DFT results

Q: What does DFT (r2SCAN) give for Na5Y4Si4O16F in I-4 (at 300 K)?
A: The κ_ph ∥ a is 1.6 W/mK, the lattice thermal conductivity along the b axis is 1.6 W/mK and the lattice thermal conductivity along the c axis is 1.9 W/mK.

Q: What does DFT (r2SCAN) give for monoclinic PtP2O7 in P21/c (absolute temperature 300 K)?
A: The lattice thermal conductivity is 7.7 W/mK, the isotopically pure κ_ph is 7.7 W/mK, the polycrystalline lattice thermal conductivity (100 nm grain size) is 4.0 W/mK, the lattice thermal diffusivity is 3.6 mm²/s, the ρc_v is 2.11 MJ/(m³ K) and the heat-capacity-weighted anharmonic phonon linewidth as a percentage of frequency is 1.3.

Q: What does r2SCAN+SOC give for holes in As2Se2S in R-3m (remark: The undoped crystal's own electrons and holes change the coefficient by 10 μV/K or more up to 10¹⁸ per cm³ at 600 K and up to 10¹⁹ at 900 K, and the second set's often at heavier doping and lower temperature too. Those values hang on the gap, and on giving electrons and holes the same relaxation time. r2SCAN usually makes a gap too narrow. HSE06 gives these bands a gap of 0.80 eV)?
A: The thermopower at 900 K for a doping level of 1e+18 cm⁻³ is 36 μV K⁻¹, the thermopower at 900 K for a doping level of 1e+19 cm⁻³ is 423 μV K⁻¹, the thermopower at 900 K for a doping level of 1e+20 cm⁻³ is 321 μV K⁻¹ and the thermopower at 900 K for a doping level of 1e+21 cm⁻³ is 142 μV K⁻¹.

Task: estimate the HSE06+SOC result for orthorhombic Sr3SiO in Imma.
Answer: undoped Seebeck coefficient at 300 K -28 μV K⁻¹, undoped Seebeck coefficient at 600 K 7 μV K⁻¹ and undoped Seebeck coefficient at 900 K 15 μV K⁻¹

Q: What does HSE06+SOC give for rhombohedral Rb2Sn2O3 in R-3m?
A: The undoped Seebeck coefficient at 900 K is 236 μV K⁻¹.

Q: What does HSE06+SOC give for positive charge carriers (holes) in orthorhombic Ba4InNbO8 in Cmmm?
A: The thermopower at 300 K for a doping level of 1e+18 cm⁻³ is 595 μV K⁻¹, the thermopower at 300 K for a doping level of 1e+19 cm⁻³ is 399 μV K⁻¹, the thermopower at 300 K for a doping level of 1e+20 cm⁻³ is 222 μV K⁻¹ and the thermopower at 300 K for a doping level of 1e+21 cm⁻³ is 126 μV K⁻¹.

Task: estimate the DFT (r2SCAN) result for tetragonal YZr4N4 in I4/m.
Answer: Drude plasma energy 4.1 eV, Fermi velocity v_F (rms) 0.53 ×10⁶ m/s, N(E_F) for both spins 0.32 per eV per atom, electron–phonon mass-enhancement parameter λ 0.56, transport EPC parameter 0.57 and λ_tr-weighted median phonon energy 28 meV

Task: estimate the DFT (r2SCAN) result for monoclinic BaSi7N10 in Pc.
Answer: mean vibrational wavenumber of the Ba sublattice 72 cm^-1, mean vibrational wavenumber of the Si sublattice 542 cm^-1 and mean vibrational wavenumber of the N sublattice 657 cm^-1

Q: What does r2SCAN+U give for orthorhombic LuVO3 in Pnma?
A: The frequency-pressure slope of the highest phonon mode is 4.2 cm-1/GPa, the mode Grüneisen parameter γ of the highest optical phonon is 1.30, the minimum mode Grüneisen parameter for frequencies at or above 50 cm-1 is 0.64 and the bulk modulus (K) is 202 GPa.

Q: What does DFT (r2SCAN) give for rhombohedral RbZn2(BO3)Cl2 in R32 (remark: signs depend on the cell's orientation)?
A: The d11 coefficient is -2.6 pC/N and the d14 coefficient is 5.0 pC/N.

Task: estimate the DFT (r2SCAN) result for SrCa2WN4 in Pmn21 (remark: signs depend on the cell's orientation).
Answer: electronic contribution to the Pockels coefficient r33 1.21 pm/V, electronic contribution to the Pockels coefficient r13 -1.03 pm/V, electronic contribution to the Pockels coefficient r23 -0.81 pm/V, electronic contribution to the Pockels coefficient r51 -1.03 pm/V and electronic contribution to the Pockels coefficient r42 -0.79 pm/V

Q: What does DFT (r2SCAN) give for BaZn2(BO3)2 in P212121?
A: The calculated energy band gap is 3.96 eV.